First-principles data

Task: estimate the r2SCAN on HSE06 geometries result for a Si-for-Zr substitution neighboring a Sr-for-Zr substitution in baddeleyite (ZrO$_2$) (charge -1, spin 1/2, about C1 symmetry, nucleus: O with 3 Zr at 2.03 to 2.14 Å, 2.68 Å from the atom with the most spin) (remark: this charge is never the stable one; in a test radical the isotropic part was over 25% off the all-electron value).
Answer: isotropic hyperfine parameter a for ¹⁷O -9.11 MHz and anisotropic ¹⁷O hyperfine coupling constant b (A∥ = a + 2b) -6.58 MHz

Q: What does r2SCAN on HSE06 geometries give for a Si-for-Al substitution neighboring an Y-for-Al substitution in sapphire (Al$_2$O$_3$) (charge 0, spin 1/2, about C3 symmetry, nucleus: O with 1 Si at 1.71 Å and 3 Al at 1.90 to 2.11 Å, 1.71 Å from the atom with the most spin, mean of 3 alike) (remark: this charge is never the stable one; in a test radical the isotropic part was over 25% off the all-electron value)?
A: The isotropic hyperfine parameter a for ¹⁷O is -41.7 MHz and the anisotropic ¹⁷O hyperfine coupling constant b (A∥ = a + 2b) is -5.01 MHz.

Task: estimate the r2SCAN on HSE06 geometries result for a Lu-for-Hf substitution neighboring a S-for-O substitution in monoclinic HfO$_2$ (charge 0, spin 1/2, on the O site with 3 Hf at a mean 2.08 Å, about C1 symmetry, nucleus: O with 3 Hf at 2.06 to 2.23 Å and 1 S at 2.35 Å, 2.35 Å from the atom with the most spin) (remark: this charge is never the stable one; in a test radical the isotropic part was over 25% off the all-electron value).
Answer: isotropic hyperfine parameter a for ¹⁷O -65.1 MHz and anisotropic ¹⁷O hyperfine coupling constant b (A∥ = a + 2b) -45.0 MHz

Q: What does PBEsol on HSE06 geometries give for a Ta-for-Hf substitution in HfZrO$_4$ (Pc) (polar orthorhombic phase, Hf and Zr in alternate (001) planes, charge -2, spin 1/2, about C1 symmetry, nucleus: O with 2 Zr at 2.03 to 2.12 Å and 1 Ta at 2.06 Å, 2.06 Å from the atom with the most spin) (remark: this charge is never the stable one)?
A: The isotropic hyperfine parameter a for ¹⁷O is -1.93 MHz, the anisotropic ¹⁷O hyperfine coupling constant b (A∥ = a + 2b) is -4.75 MHz, the ¹⁷O C$_Q$ is 2.19 MHz and the ∫(ρ↑ − ρ↓) dV over the atom's Voronoi cell is 0.053 electrons.

Q: What does DD-PBE0 on HSE06 geometries give for an Al-for-Ti substitution neighboring a F-for-O substitution in rutile (TiO$_2$) (charge +1, spin 1/2, about C1 symmetry, nucleus: O with 2 Ti at 1.87 to 2.03 Å and 1 Al at 1.93 Å, 2.66 Å from the atom with the most spin)?
A: The isotropic hyperfine parameter a for ¹⁷O is -5.17 MHz, the anisotropic ¹⁷O hyperfine coupling constant b (A∥ = a + 2b) is -6.44 MHz, the ¹⁷O C$_Q$ is -1.90 MHz and the ∫(ρ↑ − ρ↓) dV over the atom's Voronoi cell is 0.037 electrons.

Task: estimate the DD-PBE0 on HSE06 geometries result for a Sc-for-Mg substitution neighboring a Ti-for-Mg substitution in rock-salt MgO (charge 0, spin 3/2, about C2v symmetry, nucleus: O with 5 Mg at 2.03 to 2.11 Å and 1 Ti at 2.21 Å, 2.21 Å from the atom with the most spin, mean of 2 alike).
Answer: isotropic hyperfine parameter a for ¹⁷O 0.26 MHz, anisotropic ¹⁷O hyperfine coupling constant b (A∥ = a + 2b) 1.16 MHz, ¹⁷O C$_Q$ -0.23 MHz and ∫(ρ↑ − ρ↓) dV over the atom's Voronoi cell 0.061 electrons

Task: estimate the PBEsol on HSE06 geometries result for a Be-for-Ga substitution in β-Ga$_2$O$_3$ (C2/m) (charge +1, spin 1, on the Ga site with 4 O at a mean 1.84 Å, about C1 symmetry, nucleus: O with 3 Ga at 1.87 to 1.99 Å, 4.65 Å from the atom with the most spin) (remark: a lower, rearranged state exists).
Answer: isotropic hyperfine parameter a for ¹⁷O -15.4 MHz, anisotropic ¹⁷O hyperfine coupling constant b (A∥ = a + 2b) -19.1 MHz, ¹⁷O C$_Q$ 1.31 MHz and ∫(ρ↑ − ρ↓) dV over the atom's Voronoi cell 0.239 electrons